Formula, System, Functional, Remark, "ΔE_seg (bulk interstitial reference in CuAl2, negative = segregation favored) [eV]"
interstitial C at the (211) twin boundary in θ-CuAl2, "most stable interstitial site, one solute atom per 0.74 nm²", r2SCAN meta-GGA, not checked against measurements, -0.20